We ran r2SCAN meta-GGA on the Zr-Au-In compound Zr3Au2In [P4/mmm, tetragonal] (+1% uniaxial strain along [001]) and found that its calculated band gap is 0.00 eV.